Calculated properties

| Crystal | Space group | Theory | Result |
|---|---|---|---|
| (111) GeSc surface | Cmcm | r²SCAN | surface energy 1.07 J/m² |
| Cs2CaI4 | I4/mmm | DD-RSH-CAM with spin-orbit coupling | computed band gap 6.22 eV |
| (112̄2) CaLaSi surface | P6₃/mmc | r²SCAN | work function 2.62 eV |
| La2PdAu | Pmma | r²SCAN | energy of formation -0.87 eV per atom |